DFT results

At the MACE-MPA-0 (machine-learned potential) level, the LaNiGe(100) surface [P4/nmm] (10.5 Å slab) shows a specific surface energy of 0.9 J/m2.
At the mTASK level, an In substitutional on Zn (In$_{\mathrm{Zn}}$) in La$_{2}$Rh$_{3}$Zn [R-3m] (substitution level 1/4) shows a density of states within about 0.4 eV of the Fermi energy of 0.413 states/eV per atom.
When bulk MoC0.5 (alloy, β, hexagonal, P63/mmc) is measured, the band gap is 0 eV (a metal, no gap). According to HISS, the (11-20) surface of Mo2C [R-3m] (7.4 Å film) has a computed E$_{gap}$ of 0.0 eV.
At the TM level, a sheet of ZrS2IBr [P-1] (1 layer) shows an E$_{vac}$ − E$_{VBM}$ of 6.1 eV.
According to optB88-vdW, the ordered Ag$_{2}$Te$_{0.5}$Se$_{2.5}$(110) surface [I4/m] (18.5 Å slab) (remark: doubtful: it includes the strain energy of another functional's geometry) has a specific surface energy of 0.6 J/m2.
At the r2SCAN+rVV10 level, the HfRhNiSn(110) surface [F-43m] (4.5 Å slab) shows a workfunction of 4.2 eV.
According to PET-OMat-S (machine-learned potential), Ca$_{2}$Zn$_{3}$Ge [Pmc2$_{1}$] has a ΔH$_{f}$ of -0.4 eV per atom.
At the r²SCAN level, Cd2Si2P3As [C2] shows a ΔH$_{f}$ of -0.3 eV per atom.
At the rev-vdW-DF2 level, Ba$_{2}$Ag$_{3}$Se$_{2}$S$_{2}$ [I4/mmm] (remark: doubtful: it includes the strain energy of another functional's geometry) shows a ΔH$_{f}$ of -1.0 eV per atom.
At the LDA level, CaCuO2 [Cmcm] (remark: doubtful: the k-points may have missed a band edge, or a crossing of bands) shows a density of states within about 0.4 eV of the Fermi energy of 0.173 states/eV per atom.
According to RS-DDH, BaCaScTaO$_{6}$ [F-43m] has a computed E$_{gap}$ of 5.1 eV.
According to HSE06, the (010) surface of Cd2HgSe2Te [Cm] (4.4 Å film) has a specific surface energy of 0.2 J/m2.
According to GGA-PBEsol, a P substitutional on Si (P$_{\mathrm{Si}}$) in epsilon-FeSi [P2$_{1}$3] (substitution level 1/16) has a unit-cell parameter a of 4.420 Å, a mean distance between the dopant and its 13 nearest neighbours of 2.537 Å and a relative change in volume per atom of -0.190 %.
According to r²SCAN, ordered Cd$_{0.6}$Zn$_{0.4}$Se$_{0.6}$Te$_{0.2}$S$_{0.2}$ [Cm] has an average volume per atom of 27 Å³ per atom.
At the r²SCAN level, a Cu substitutional on Co (Cu$_{\mathrm{Co}}$) in TaCo$_{3}$ [P6$_{3}$/mmc] (substitution level 1/18) shows a substitution energy E$_{sub}$ of 0.2 eV.
At the HSE06 level, the Ni$_{6}$GeTe$_{2}$(100) surface [I4mm] (5.5 Å slab) shows a workfunction of 4.7 eV.
At the BEEF-vdW level, the Sc$_{5}$Ir$_{4}$Pd(110) surface [P4/mmm] (8.9 Å slab) (remark: doubtful: it includes the strain energy of another functional's geometry) shows a specific surface energy of 1.7 J/m2.
In experiments on Sb2Se3 (Pnma), the band gap is 1.15 eV. According to HSE06+D3, antimonselite (Sb$_{2}$Se$_{3}$) has a computed E$_{gap}$ of 1.4 eV.
According to HSE06, Ti2Ta3Si4 [P21/c] has a ΔH$_{f}$ of -0.7 eV per atom.
According to GGA-PBEsol, a neutral native Hg interstitial (Hg$_{\mathrm{i}}$) in Rb$_{5}$Hg$_{19}$ [I4/m] (24 atoms per supercell) has a density of states within about 0.4 eV of the Fermi energy of 0.374 states/eV per atom.
At the HSEsol level, the (010) surface of Rb2ZrCl4Br2 [C2/m] (14.5 Å film) shows a conduction band minimum below the vacuum level of 3.4 eV.
According to MS-B86bl, a neutral O interstitial defect (O$_{\mathrm{i}}$) in MgLaSn [I4/mmm] (30-atom cell, chemical potentials of the pure elements) (remark: doubtful: it includes the strain energy of another functional's geometry) has a formation energy of -4.4 eV.
At the HISS+SOC level, the Rb$_{2}$MgHF$_{3}$(100) surface [Immm] (10.1 Å slab) shows an E$_{vac}$ − E$_{VBM}$ of 5.7 eV.
At the r2SCAN+D3(BJ)-ATM level, Cl substituting for O in Cs3IrO4 [I4/mmm] (1 in 16) shows a substitution energy E$_{sub}$ of -0.1 eV.